Computed values

compound & system & functional & remark & result \\
\hline
1,5-cyclooctadiene adsorbed on hydroxylated α-Al2O3(0001), with 15.3 bridging OH per nm² & coverage 0.73 per nm², intact & r²SCAN+rVV10 & not checked against measurements & adsorption energy (negative if bound) -0.76 eV \\
SiMe3(NHSiMe3) adsorbed on α-cristobalite SiO2(101) with 2.4 OSiMe3 and 2.4 OH per nm² & coverage 0.61 per nm², intact & r²SCAN+rVV10 & not checked against measurements; one of several forms of this termination & adsorption energy (negative if bound) -0.51 eV \\
trimethyl(pyrrolidino)silane adsorbed on Si(100)-(2×1), with one OH and one H on each dimer, and every OH on the same side of the row & coverage 0.85 per nm², intact & r²SCAN+rVV10 & not checked against measurements & adsorption energy (negative if bound) -0.89 eV \\
hexafluoroacetylacetone (enol) adsorbed on chlorinated monoclinic HfO2(-111), with 2.3 terminal Cl and 6.9 bridging Cl per nm² & coverage 0.76 per nm², intact & HSE06-D3//r²SCAN+rVV10 & not checked against measurements & adsorption energy (negative if bound) -0.55 eV \\
SiF4 adsorbed on TiN(111), with a full layer of NH in the places of the next N & coverage 1.08 per nm², intact & r²SCAN+rVV10 & not checked against measurements; an idealized termination & adsorption energy (negative if bound) -0.26 eV \\
SiH$_{4}$ adsorbed on Ru(0001) already carrying 11.8 Si adatoms per square nanometre & 1.02 nm² cell & optB88-vdW//rev-vdW-DF2 & the same calculation in rev-vdW-DF2 missed its lab check on clean surfaces; an adsorbed state may be short-lived; the layer has a lower arrangement that the search missed & adsorption energy E$_{ads}$ (negative = bound) -0.28 eV \\
Hf(MeCp)2Me(OMe) adsorbed on bare Cu2O(111) & coverage 0.81 per nm², intact & ωB97M-V//r²SCAN+rVV10 & not checked against measurements; at best metastable, as a reacted form is lower in r2SCAN+rVV10 & adsorption energy (negative if bound) -2.48 eV \\
AlMe2(OiPr) adsorbed on bare Mo(110) & coverage 0.89 per nm², intact & rev-vdW-DF2 & the same calculation in r2SCAN+rVV10 missed its lab check; counts from the monomer, though the vapour can be largely dimers; at best metastable, as a reacted form is lower in r2SCAN+rVV10 & adsorption energy (negative if bound) -2.49 eV \\
SiHCl$_{3}$ on a β-Si$_{3}$N$_{4}$(0001) substrate with OH and NH areal densities of 6.0 and 6.0 nm⁻², respectively & coverage 0.67 per nm², intact & ωB97M-V//r²SCAN+rVV10 & not checked against measurements; the surface is metastable, as it has a lower form & adsorption energy (negative if bound) -0.53 eV \\
HCl on Ge(110) whose top Ge atoms each carry one H & coverage 0.74 per nm², intact & RPBE-D3//r²SCAN+rVV10 & not checked against measurements & adsorption energy (negative if bound) -0.16 eV \\